Calculated properties

Experimentally, unstrained FePt3 (Cu3Au type, Pm-3m) has an ordered moment of 3.3 μB (for Fe, 0 K, saturation moment). When isoferroplatinum (FePt$_{3}$) (uniaxial strain ε = -1.5% along [110]) is calculated with AM05 (remark: not the ground state), the mean density of states in a window of roughly ±0.2 eV centred on E$_{F}$ is 1.222 states/eV per atom, the mean Fermi velocity ⟨v$_{F}$⟩ is 2.927 10⁵ m/s, the spin polarisation in the vicinity of the Fermi level is -43.98 % and the maximum local spin moment is 3.219 Bohr magnetons.
We ran AM05 on TiNbNi$_{2}$Zn$_{2}$ (space group P$\bar{3}$m1) and found that its mean density of states in a window of roughly ±0.2 eV centred on E$_{F}$ is 0.437 states/eV per atom.
When WNi$_{4}$ (space group R$\bar{3}$m) (keeping the WPd$_{4}$ lattice) is calculated with DFT (r2SCAN), the mean density of states in a window of roughly ±0.2 eV centred on E$_{F}$ is 1.315 states/eV per atom, the spin polarisation in the vicinity of the Fermi level is -58.24 % and the maximum local spin moment is 0.924 Bohr magnetons.
We ran hybrid DFT (HSE06) on Ag$_{3}$In (space group P6$_{3}$/mmc) and found that its mean density of states in a window of roughly ±0.2 eV centred on E$_{F}$ is 0.299 states/eV per atom.